According to v2-sregTM, Fe<sub>2</sub>Sn<sub>2</sub>Y (No. 139) (with the lattice vectors of YPd<sub>2</sub>Sn<sub>2</sub>) has a density of states within about 0.2 eV of the Fermi level of 0.861 states/eV per atom, a spin polarisation near the Fermi level of -56.54 % and a largest spin moment on one atom of 2.631 μB.

According to DFT-r2SCAN, LaErAg2Si2 (P-3m1) has a density of states within about 0.2 eV of the Fermi level of 0.723 states/eV per atom, a spin polarisation near the Fermi level of -77.40 % and a largest spin moment on one atom of 2.826 μB.

At the DFT-PBEsol level, Au<sub>6</sub>GeIn<sub>2</sub> (No. 12) (with the lattice vectors of Au<sub>6</sub>In<sub>2</sub>Ag) shows a density of states within about 0.2 eV of the Fermi level of 0.357 states/eV per atom.

According to v2-sregTM, Zr<sub>2</sub>Si (dizirconium silicide) (No. 140) (uniaxial strain ε = +1.2% along [110]) has a density of states within about 0.2 eV of the Fermi level of 0.499 states/eV per atom.

According to DFT-r2SCAN, GaIn<sub>4</sub>PSb<sub>4</sub> (No. 160) has a density of states within about 0.2 eV of the Fermi level of 0.070 states/eV per atom, a shear modulus (Hill average) of 22.34 GPa, a Young's modulus (Hill average) of 57.85 GPa, an elastic constant C11 of 76.51 GPa, an elastic constant C12 of 33.01 GPa and an elastic constant C13 of 27.83 GPa.

According to DFT-PBEsol, Ag<sub>3</sub>Pt (No. 221) ([001], [110] shear strain component = +1.2%) has a density of states within about 0.2 eV of the Fermi level of 0.296 states/eV per atom, a mean Fermi velocity of 8.214 10⁵ m/s, an energy relative to the unstrained cell of 0.408 meV/atom and a shear stress of 0.730 GPa.

At the DFT-HSE06 level, As<sub>3</sub>GaIn<sub>3</sub>P (No. 123) ((001) in-plane biaxial strain of +2.4%) shows a density of states within about 0.2 eV of the Fermi level of 0.443 states/eV per atom.

According to vdW-DF-cx, Fe<sub>3</sub>Ga<sub>4</sub>Mn<sub>2</sub> (No. 164) (at 12 GPa) has a density of states within about 0.2 eV of the Fermi level of 0.855 states/eV per atom, a spin polarisation near the Fermi level of -44.82 % and a largest spin moment on one atom of 2.430 μB.

According to optB88-vdW, Mo3Pt2Cu3 (R32) has a density of states within about 0.2 eV of the Fermi level of 0.563 states/eV per atom.

At the DFT-r2SCAN level, CdOsBr6 (R-3) (remark: doubtful: the cells may be in different spin or electronic states, so their differences needn't come from the stated change) shows a density of states within about 0.2 eV of the Fermi level of 0.930 states/eV per atom.

According to AM05, TaIrCu4 (F-43m) has a density of states within about 0.2 eV of the Fermi level of 0.254 states/eV per atom.

According to BEEF-vdW, Ca<sub>4</sub>Mn<sub>3</sub>Zn (No. 25) has a density of states within about 0.2 eV of the Fermi level of 1.011 states/eV per atom, a spin polarisation near the Fermi level of -45.39 % and a largest spin moment on one atom of 3.799 μB.

At the DFT-r2SCAN level, GeC (germanium carbide) (No. 156) ((0001) in-plane biaxial strain of -3%) shows a density of states within about 0.2 eV of the Fermi level of 0.172 states/eV per atom.

At the DFT-PBEsol level, As<sub>4</sub>CrFe<sub>2</sub>Mo (No. 6) shows a density of states within about 0.2 eV of the Fermi level of 0.645 states/eV per atom, a spin polarisation near the Fermi level of -55.74 % and a largest spin moment on one atom of 1.620 μB.

At the SCAN level, Sc3CuAu (P2/m) shows a density of states within about 0.2 eV of the Fermi level of 0.782 states/eV per atom.

At the r²SCAN+rVV10 level, IrMnPdTi (No. 131) shows a density of states within about 0.2 eV of the Fermi level of 0.477 states/eV per atom, a spin polarisation near the Fermi level of -75.95 % and a largest spin moment on one atom of 3.909 μB.

At the rSCAN level, ReB<sub>3</sub> (rhenium triboride) (No. 166) shows a density of states within about 0.2 eV of the Fermi level of 0.320 states/eV per atom.

At the WC level, GaRh<sub>6</sub>Zr (No. 123) shows a density of states within about 0.2 eV of the Fermi level of 0.826 states/eV per atom.

According to DFT-r2SCAN, rock-salt cerium monosulfide has a density of states within about 0.2 eV of the Fermi level of 1.987 states/eV per atom, a mean Fermi velocity of 1.194 10⁵ m/s, a shear modulus (Hill average) of 56.78 GPa, a Young's modulus (Hill average) of 140.9 GPa, an elastic constant C11 of 242.8 GPa and an elastic constant C12 of 14.46 GPa.

At the WC level, Ti5ZnGa2 (I4/mmm) shows a density of states within about 0.2 eV of the Fermi level of 0.968 states/eV per atom.

According to DFT-HSE06, CoZn<sub>3</sub> (No. 139) has a density of states within about 0.2 eV of the Fermi level of 0.347 states/eV per atom and a mean Fermi velocity of 5.993 10⁵ m/s.

At the DFT (LDA) level, AgBaGa<sub>2</sub> (No. 63) shows a density of states within about 0.2 eV of the Fermi level of 0.481 states/eV per atom.

According to LDA (VWN), FeRu<sub>6</sub>Sb (No. 123) (with the lattice vectors of FeNi<sub>6</sub>Sb) has a density of states within about 0.2 eV of the Fermi level of 0.801 states/eV per atom.

According to DFT-r2SCAN, PdV<sub>4</sub> (No. 69) (at 8 GPa) has a density of states within about 0.2 eV of the Fermi level of 1.133 states/eV per atom.

At the MS2 level, Ca<sub>2</sub>Ir<sub>4</sub>Si<sub>3</sub>Ta (No. 115) shows a density of states within about 0.2 eV of the Fermi level of 0.575 states/eV per atom.

According to MVS, NSc<sub>4</sub>Si<sub>2</sub> (No. 139) (with the lattice vectors of Sc<sub>4</sub>Ge<sub>2</sub>N) has a density of states within about 0.2 eV of the Fermi level of 0.840 states/eV per atom.

According to DFT-HSE06, Al<sub>4</sub>AuGdGe<sub>2</sub> (No. 166) has a density of states within about 0.2 eV of the Fermi level of 0.167 states/eV per atom, a spin polarisation near the Fermi level of 6.47 % and a largest spin moment on one atom of 7.123 μB.

According to MS2, PtRu (No. 221) has a density of states within about 0.2 eV of the Fermi level of 1.325 states/eV per atom and a mean Fermi velocity of 4.259 10⁵ m/s.

According to DFT-HSE06, SrPdPb3 (I4mm) (remark: doubtful) has a density of states within about 0.2 eV of the Fermi level of 0.300 states/eV per atom.

At the DFT-r2SCAN level, inverse Heusler CoFe<sub>2</sub>Ge (+2% uniaxial deformation along [001], cell otherwise fixed) shows a density of states within about 0.2 eV of the Fermi level of 0.703 states/eV per atom, a mean Fermi velocity of 3.573 10⁵ m/s, a spin polarisation near the Fermi level of -42.66 %, a largest spin moment on one atom of 2.829 μB and a uniaxial stress, positive in tension of 4.280 GPa.

At the DFT-PBEsol level, IrCu2Al3 (P-3m1) shows a density of states within about 0.2 eV of the Fermi level of 0.268 states/eV per atom.

At the DFT-r2SCAN level, MnB<sub>4</sub> (manganese tetraboride) (No. 71) (+1.5% biaxial strain in (001), no Poisson relaxation) shows a density of states within about 0.2 eV of the Fermi level of 0.099 states/eV per atom, a spin polarisation near the Fermi level of -23.02 % and a largest spin moment on one atom of 0.727 μB.